Computed values

P replacing In near the interface of HfO₂ on In-terminated InP(001), 3.6 Å into the InP from interface 1, the upper cation-terminated (001) face of InP against HfO2, at a site bonded to 4 P / HSE (remark: one site in one model; shallow levels aren't counted; includes a wider rearrangement of the stack; its depth differs with its charge) / stable charge with the Fermi level at the VBM of InP 2 e / stable charge with the Fermi level at the CBM of InP 0.00 e